Within DFT (PBEsol), C1 Ge2 Pb2 Sn3 in #160 (remark: doubtful: the cell and its end members may not have kept one structure) is found to have an energy of mixing from Sn3Ge3Pb2 and Sn3C3Pb2 in the R3m structure of 149.1 meV/atom.